Calculated properties

compound & space group & case & functional & remark & surface energy [J/m2] & lab value \\
\hline
Ag$_{2}$CO$_{3}$ (disilver carbonate) & No. 11 & (001)-oriented surface, 14.8 Å thick film & PBEsol & - & 0.4 & - \\
(110)-oriented C11b FeAl$_{2}$ surface & - & 6.3 Å thick film & MEAM (force field) & - & 1.1 & - \\
(110)-oriented B2 AlRu surface & No. 221 & 4.2 Å thick film & RPBE & doubtful: it includes the strain energy of another functional's geometry & 2.2 & - \\
MoP & P-6m2 & (11-20) surface, 9.6 Å film & r2SCAN & doubtful: it includes the strain energy of another functional's geometry & 2.6 & - \\
(010)-oriented SnSiO$_{4}$ surface & No. 7 & 10.7 Å thick film & PBEsol & - & 0.7 & - \\
(001)-oriented rock-salt zirconium(IV) carbide surface & - & 11.7 Å thick film & MACE-MPA-0 (machine-learned potential) & - & 2.1 & ZrC (Fm-3m): mean surface energy = 0.9 J/m² \\
GaAlP2 & R3m & (11-20) surface, 3.9 Å film & SevenNet-l3i5+D3(BJ) (machine-learned potential) & - & 0.9 & - \\
CsCl-type IrGa & Pm-3m & (110) surface, 8.7 Å film & PET-OMat-S (machine-learned potential) & - & 1.1 & - \\